{"formula": "CoFeRh₄S₈", "sg": "F4̄3m", "case": "neutral Fe-site vacancy, at the Fe-rich extreme", "xc": "r2SCAN", "unrelaxed defect formation energy [eV]": 1.33, "ΔM_tot [μ_B]": -2}
{"formula": "AgMg2GaTe4", "sg": "I-42m", "case": "Mg vacancy, in the growth that favours it most", "xc": "r²SCAN+rVV10 with HSE06 band edges", "remark": "further charges may be stable", "defect formation energy at mid-gap [eV]": 0.92}
{"formula": "ZrRuIrGa", "sg": "F4̄3m", "case": "(111) face, terminated by half a plane of Ru, with Zr beneath", "xc": "r2SCAN", "E_vac − E_F [eV]": 3.58}
{"formula": "AgMoF₆", "sg": "P1̄", "case": "(010) face, F-terminated, with 2 F beneath", "xc": "r²SCAN+U", "isotropic surface stress f (tensile positive) [N/m]": 0.1}
{"formula": "AuAlS₂", "sg": "P6₃/mmc", "case": "(112̄0) face, AuAlS₂-terminated, with AuAlS₂ beneath, from the bulk band edges", "xc": "HSE06", "ionization potential [eV]": 6.66}
{"formula": "Y4Ru3Au", "sg": "P4/mmm", "case": "Au and Ru on each other's sites, charge: 0", "xc": "r2SCAN", "formation energy of a close antisite pair [eV]": -0.13}
{"formula": "AgZn₂GaO₄", "sg": "I4̄2m", "case": "(110) face, AgGaO₂-terminated, with O beneath, from the bulk band edges", "xc": "r2SCAN", "electron affinity [eV]": 5.17}
{"formula": "MnNi2Al3", "sg": "P4/mmm", "case": "(100) surface, ending in half a plane of MnNi2 over 3 Al", "xc": "r2SCAN", "surface energy per unit area [J m⁻²]": 2.28}